Simulation summary

Task: estimate the r²SCAN result for Ge12 Pb1 Sn3 (No. 156) (-1% uniaxial strain along [11-20]).
Answer: mean transverse strain 0.249 %

Q: What does HSE give for Zn7S5SeTe (R3m) (+1.5% uniaxial strain along [0001])?
A: The mean transverse strain is -0.349 %.

Task: estimate the r²SCAN result for Hg3 S6 Te2 Zn5 (No. 156) (-1% uniaxial strain along [0001]).
Answer: mean transverse strain 0.302 %

Task: estimate the r²SCAN result for As2 In4 N1 Sb1 (No. 160) (-2% uniaxial strain along [0001]).
Answer: mean transverse strain 0.608 %

Task: estimate the r²SCAN result for Ge3 V5 (No. 193) (+2% uniaxial strain along [1-100]) (remark: doubtful).
Answer: mean transverse strain -0.459 %

Q: What does GGA-PBEsol give for Ce1 Co1 Si1 (No. 129) (+0.75% uniaxial strain along [001])?
A: The mean transverse strain is -0.242 %.

Q: What does r²SCAN give for WMo2Ni2 (I4mm) (-2.4% uniaxial strain along [001])?
A: The mean transverse strain is 0.678 %.

Q: What does r²SCAN give for Sc2InS (R-3m) (-1.5% uniaxial strain along [1-100])?
A: The mean transverse strain is 0.418 %.

Q: What does r²SCAN give for Sn1 Ti2 (No. 194) (-1.5% uniaxial strain along [11-20])?
A: The mean transverse strain is 0.436 %.

Task: estimate the r²SCAN result for Be2HgZn2Se5 (R3m) (-1.5% uniaxial strain along [11-20]).
Answer: mean transverse strain 0.414 %

Q: What does r²SCAN give for MgZnO2 (P3m1) (-1.5% uniaxial strain along [11-20])?
A: The mean transverse strain is 0.517 %.

Q: What does r²SCAN give for NbTe4 (P4/mcc) (+0.75% uniaxial strain along [001])?
A: The mean transverse strain is -0.128 %.